Formula	Symmetry	Functional	Net moment [μB per atom]
V₂TiWS₈	Pmm2, no. 25	LDA	0.08